compound, symmetry, method, result, observed
K4Te2(CO3), P-3m1, r²SCAN, mass per unit volume 2.91 g/cm³; atomisation energy per atom 3.95 eV atom⁻¹, -
monoclinic RuMnLa2O6, No. 14, r²SCAN, mass per unit volume 7.16 g/cm³; atomisation energy per atom 6.14 eV atom⁻¹; density of states at the Fermi level 0.105 per eV per atom, -
orthorhombic Cu2Si2PN5, No. 36, r²SCAN, mass per unit volume 4.79 g/cm³; ΔE vs. competing phases 105 meV/atom; atomisation energy per atom 5.05 eV atom⁻¹, -
cristobalite-type BPO4, -, r²SCAN+rVV10, mass per unit volume 2.85 g/cm³; ΔE vs. competing phases -182 meV/atom; atomisation energy per atom 6.06 eV atom⁻¹, "density 2.76 g/cm³ (high-cristobalite type, flotation)"
rhombohedral Sr2PbP2O8, No. 166, r²SCAN+rVV10, mass per unit volume 5.73 g/cm³; ΔE vs. competing phases 3 meV/atom; atomisation energy per atom 5.69 eV atom⁻¹, -
tetragonal CuSrSeF, No. 129, r²SCAN+rVV10, mass per unit volume 5.80 g/cm³; ΔE vs. competing phases -23 meV/atom; atomisation energy per atom 4.70 eV atom⁻¹, -
LiBC, P63/mmc, r²SCAN+rVV10, mass per unit volume 2.18 g/cm³; ΔE vs. competing phases -88 meV/atom; atomisation energy per atom 5.66 eV atom⁻¹, -
orthorhombic CuNdBaS3, No. 63, PBE, mass per unit volume 4.95 g/cm³; ΔE vs. competing phases -66 meV/atom, -
Zr2Te3I, Pm, rev-vdW-DF2, mass per unit volume 6.28 g/cm³; ΔE vs. competing phases 23 meV/atom; density of states at the Fermi level 0.48 per eV per atom, -
UNpCl8, I-4, r²SCAN+U, mass per unit volume 4.87 g/cm³; ΔE vs. competing phases -1 meV/atom, -
cubic Ni2BaF6, No. 225, r²SCAN+U, mass per unit volume 4.77 g/cm³; ΔE vs. competing phases 34 meV/atom, -
tetragonal AgRbC2, No. 131, r²SCAN, mass per unit volume 3.35 g/cm³; ΔE vs. competing phases 370 meV/atom; atomisation energy per atom 4.37 eV atom⁻¹, -
orthorhombic MnBaAs2, No. 63, r²SCAN, mass per unit volume 5.57 g/cm³; ΔE vs. competing phases 43 meV/atom; atomisation energy per atom 3.70 eV atom⁻¹; density of states at the Fermi level 0.22 per eV per atom, -
cubic WNiSrBaO6, No. 216, r²SCAN+U, mass per unit volume 7.32 g/cm³; ΔE vs. competing phases 9 meV/atom, -
orthorhombic MnBa2Sb2, No. 72, r²SCAN+rVV10, mass per unit volume 5.28 g/cm³; ΔE vs. competing phases -32 meV/atom; atomisation energy per atom 3.77 eV atom⁻¹, -
rhombohedral SnV3N, No. 167, r²SCAN, mass per unit volume 6.96 g/cm³; atomisation energy per atom 5.02 eV atom⁻¹; density of states at the Fermi level 0.316 per eV per atom, -
BaSc2OF6, Cmcm, r²SCAN, mass per unit volume 4.23 g/cm³; atomisation energy per atom 5.99 eV atom⁻¹, -
monoclinic OsGe2, No. 12, r²SCAN, mass per unit volume 11.82 g/cm³; ΔE vs. competing phases -11 meV/atom; atomisation energy per atom 5.35 eV atom⁻¹; density of states at the Fermi level 0.09 per eV per atom, "density 11.1 g/cm³ (monoclinic, pycnometric)"
monoclinic NbTa2Cl7, No. 12, r²SCAN+rVV10, mass per unit volume 5.27 g/cm³; atomisation energy per atom 4.79 eV atom⁻¹, -
HfMn2Au, Fm-3m, r²SCAN, mass per unit volume 12.30 g/cm³; ΔE vs. competing phases 250 meV/atom; atomisation energy per atom 4.16 eV atom⁻¹; density of states at the Fermi level 0.97 per eV per atom, -
tetragonal AlNi2Mn3, No. 123, r²SCAN, mass per unit volume 6.53 g/cm³; ΔE vs. competing phases 69 meV/atom; atomisation energy per atom 4.03 eV atom⁻¹; density of states at the Fermi level 0.57 per eV per atom, -
monoclinic Pt3CoO4, No. 12, r²SCAN+U, mass per unit volume 12.17 g/cm³; ΔE vs. competing phases 77 meV/atom; density of states at the Fermi level 0.10 per eV per atom, -
rhombohedral SnCoO3, No. 161, r²SCAN+U, mass per unit volume 6.64 g/cm³; ΔE vs. competing phases 11 meV/atom, -
PtBr4, P21/c, r²SCAN+rVV10, mass per unit volume 6.06 g/cm³; ΔE vs. competing phases 7 meV/atom; atomisation energy per atom 2.72 eV atom⁻¹, PtBr4 (Pbca): cohesive energy 2.43 eV per atom (heats of formation)
hexagonal V5Ge3C, No. 193, r²SCAN, mass per unit volume 7.04 g/cm³; ΔE vs. competing phases 21 meV/atom; atomisation energy per atom 5.20 eV atom⁻¹; density of states at the Fermi level 0.60 per eV per atom, -
rhombohedral AlLiS2, No. 166, r²SCAN, mass per unit volume 2.56 g/cm³; ΔE vs. competing phases 71 meV/atom; atomisation energy per atom 4.17 eV atom⁻¹, -
trigonal CsPb3B3O14S2, No. 156, r²SCAN+rVV10, mass per unit volume 5.06 g/cm³; atomisation energy per atom 5.16 eV atom⁻¹, -
rhombohedral VMnCu2Cl6, No. 148, PBE, mass per unit volume 3.60 g/cm³; atomisation energy per atom 3.31 eV atom⁻¹, -
tetragonal VK2Cl6, No. 139, r²SCAN+U, mass per unit volume 2.44 g/cm³; ΔE vs. competing phases -51 meV/atom, -
tetragonal Mn2NaAsS, No. 99, r²SCAN, mass per unit volume 3.49 g/cm³; ΔE vs. competing phases 6 meV/atom; atomisation energy per atom 3.52 eV atom⁻¹, -
tetragonal RhSr2H5, No. 107, r²SCAN, mass per unit volume 4.27 g/cm³; ΔE vs. competing phases -20 meV/atom; atomisation energy per atom 3.26 eV atom⁻¹, "RhSr2H5 (fluorite-type metal lattice, Fm-3m): density 4.2 g/cm³"
triclinic Ta3PoI5, No. 2, r²SCAN+rVV10, mass per unit volume 7.87 g/cm³; ΔE vs. competing phases 59 meV/atom; atomisation energy per atom 4.26 eV atom⁻¹, -